Simulation summary

Q: What does r2SCAN+rVV10 with HSE06 band edges give for the Ta$_2$Si(101) (I4/mcm)/MoTe$_2$(0001) (P6$_3$/mmc) interface (remark: this method failed a lab check: a barrier's change between two metals on one substrate)?
A: The electron barrier is 0.37 eV and the hole barrier is 0.84 eV.

Task: estimate the r2SCAN with HSE06 band edges result for the Cr$_3$Ge–GaSb(001) interface (remark: this method failed its lab check).
Answer: electron barrier 0.57 eV and hole barrier -0.04 eV